DFT results

With r²SCAN+rVV10, we obtain for Ta(110) on a CaF2(111) substrate (remark: this method failed a lab check: a work of adhesion's change between two substrates) a work of separation W_sep of 0.59 J m-2, an effective work of adhesion min(W_sep, 2γ_metal) of 0.59 J m-2 and a Young–Dupré contact angle of 143 degrees.
With r²SCAN+rVV10, we obtain for Pb(001) on a ZrSiO4(101) substrate (remark: this method failed a lab check: a work of adhesion's change between two substrates) a work of separation W_sep of 0.67 J m-2, an effective work of adhesion min(W_sep, 2γ_metal) of 0.67 J m-2 and a Young–Dupré contact angle of 64 degrees.